rVV10 predicts that BSe (Fmm2) (remark: doubtful) has a me* of 0.37 mₑ.